First-principles data

With PBEsol on rescaled r2SCAN geometries (VASP), we obtain for substitutional S on the Si site at the (111) intrinsic stacking fault in silicon in Fd-3m, #227 (defect charge 0, its bulk site taken as zero) (remark: not checked against measurements) a site energy ΔE in a hexagonal (ABA) stacking environment, 0.4 Å from the central plane of the planar defect of -0.170 eV and a site energy ΔE in a hexagonal (ABA) stacking environment, 2.8 Å from the central plane of the planar defect of 0.069 eV.
With PBEsol on rescaled r2SCAN geometries (VASP), we obtain for interstitial platinum at an extrinsic stacking fault (ESF) on the (111) plane of germanium in Fd-3m, #227 (charge state 0, relative to its most stable bulk site) (remark: not checked against measurements) a site energy ΔE for 6-fold Ge coordination, 1.7 Å from the central plane of the planar defect of -0.146 eV.
With PBEsol on rescaled r2SCAN geometries (VASP), we obtain for substitutional Pb on the Ru site at the (111) intrinsic stacking fault in ruthenium in Fm-3m, #225 (bulk site taken as the zero of energy) (remark: not checked against measurements; the reference site may not be converged) a site energy ΔE in a hexagonal (ABA) stacking environment, 1.1 Å from the central plane of the planar defect of 0.977 eV, a relative energy of the site with local cubic stacking at a distance of 3.2 Å from the middle of the fault of 0.271 eV and a relative energy of the site with local cubic stacking at a distance of 5.4 Å from the middle of the fault of -0.075 eV.
Calculations on one Bi atom replacing one Si atom at the (3,1)-type single Shockley SF on (0001) in silicon carbide in P63mc, #186 (4H crystal, Zhdanov numbers ordered toward the Si face, Q = +1, vs. the same defect on a hexagonal bulk site on the energetically favored side of the polar fault) with HSE06 on r2SCAN geometries (VASP) (remark: not checked against measurements; uncertain by about 0.005 eV from the potential step across the fault) yield a site energy at 0.9 Å from the fault center toward the anion face (cubic stacking) of 0.076 eV, an E_seg (hexagonal stacking, 1.6 Å from the fault midplane toward the cation face) of 0.081 eV and an E_seg (hexagonal stacking, 4.1 Å from the fault midplane toward the cation face) of 0.077 eV.
With HSE06 on r2SCAN geometries (VASP), we obtain for Sb solute atom at an As lattice site, coherent TB on (111), in gallium arsenide in F-43m, #216 (rotation twin, charge state 0, relative to the same site in the bulk) (remark: not checked against measurements) an E_seg (hexagonal stacking, 1.2 Å from the fault midplane toward the cation face) of -0.016 eV and a site energy at 2.1 Å from the fault center toward the anion face (cubic stacking) of -0.008 eV.
With PBEsol on rescaled r2SCAN geometries (VASP), we obtain for Sb on Au's site at the intrinsic stacking fault on (111) in Au in Fm-3m (relative to its site in the bulk) (remark: not checked against measurements) a site energy ΔE in a hexagonal (ABA) stacking environment, 1.2 Å from the central plane of the planar defect of -0.134 eV and a relative energy of the site with local cubic stacking at a distance of 3.6 Å from the middle of the fault of -0.068 eV.
With RPBE on rescaled r2SCAN geometries (VASP), we obtain for Nb on Al's site at the intrinsic stacking fault on (111) in Al in Fm-3m (relative to its site in the bulk) (remark: not checked against measurements; the reference site may not be converged) a site energy ΔE in a hexagonal (ABA) stacking environment, 1.2 Å from the central plane of the planar defect of -0.059 eV and a relative energy of the site with local cubic stacking at a distance of 3.5 Å from the middle of the fault of 0.035 eV.
With PBEsol on rescaled r2SCAN geometries (VASP), we obtain for Al on Ag's site at the intrinsic stacking fault on (111) in Ag in Fm-3m (relative to its site in the bulk) (remark: not checked against measurements) a site energy ΔE in a hexagonal (ABA) stacking environment, 1.2 Å from the central plane of the planar defect of -0.035 eV and a relative energy of the site with local cubic stacking at a distance of 3.6 Å from the middle of the fault of -0.011 eV.
Calculations on zinc on a gallium site at an antiphase domain boundary lying on (110) in gallium antimonide in F-43m, #216 (defect charge -1, its bulk site taken as zero) with HSE06 on r2SCAN geometries (VASP) (remark: not checked against measurements) yield an E_seg (1.0 Å from the fault midplane, coordinated by 1 Ga + 3 Sb) of 0.229 eV and a site energy ΔE for 4-fold Sb coordination, 3.3 Å from the central plane of the planar defect of -0.023 eV.
Calculations on substitutional Tl on the In site at the (111) intrinsic stacking fault in indium arsenide in F-43m, #216 (defect charge 0, its bulk site taken as zero) with PBEsol on rescaled r2SCAN geometries (VASP) (remark: not checked against measurements) yield an E_seg (hexagonal stacking, 0.4 Å from the fault midplane toward the cation face) of 0.011 eV and a site energy at 3.1 Å from the fault center toward the anion face (hexagonal stacking) of 0.001 eV.
With PBEsol, we obtain for the solute element Mn at the (110)-oriented free surface of molybdenum in Im-3m, #229 (referenced to substitutional Mn on a mid-terrace Mo site in the topmost layer, unreconstructed stepped (5 4 -1) with 11.5 Å terraces and step edges parallel to [1-11], one Mn every 8.1 Å along the step direction) (remark: not checked against measurements) a relative energy of the solute on a step-edge Mo lattice site of -0.18 eV, a site energy of the solute embedded in the lower terrace in place of a top-layer molybdenum atom at the step foot of 0.31 eV, an energy of the adatom site at the step, with the extra Mo atom at its bulk chemical potential of 0.08 eV and a site energy as a terrace adatom (extra Mo atom referenced to the bulk) of 0.81 eV.
Calculations on interstitial Cu atom at an intrinsic stacking fault (ISF) on (111) in indium antimonide in F-43m, #216 (charge q = +1, vs. its ground-state bulk site on the polar fault's lower-energy side) with r2SCAN (VASP) (remark: not checked against measurements; a relaxation didn't converge; uncertain by about 0.005 eV from the potential step across the fault) yield a site energy at 0.2 Å from the fault center toward the anion face, next to 3 Sb and 3 In of -0.057 eV, an E_site (1.9 Å from the fault midplane toward the cation face, neighbors: 3 Sb + 3 In) of -0.055 eV, an E_site (3.6 Å from the fault midplane toward the cation face, neighbors: 3 Sb + 3 In) of -0.029 eV, a site energy at 4.0 Å from the fault center toward the anion face, next to 3 Sb and 3 In of -0.008 eV, a site energy E_site for a position adjacent to 4 Sb and offset 5.3 Å from the middle of the fault toward the anion-polar face of 0.171 eV and a site energy at 5.6 Å from the fault center toward the anion face, next to 3 Sb and 3 In of 0.000 eV.
Calculations on N on P's site at the intrinsic stacking fault on (111) in GaP in F-43m (charge 0, relative to its site in the bulk) with HSE06 on r2SCAN geometries (VASP) (remark: not checked against measurements) yield a site energy at 0.4 Å from the fault center toward the anion face (hexagonal stacking) of 0.022 eV, an E_seg (hexagonal stacking, 2.8 Å from the fault midplane toward the cation face) of 0.014 eV and an E_seg (cubic stacking, 5.9 Å from the fault midplane toward the cation face) of 0.006 eV.